| Formula | Space group | System | Method | Calculated lowest direct bandgap [eV] | Directional harmonic mean hole mass ⟨1/mh*⟩⁻¹ [m₀] |
|---|---|---|---|---|---|
| C₁₇H₁₃F₃O₅S | P1̄ | under 2 GPa | HSE06+D3(BJ) | 2.302 | 1.581 |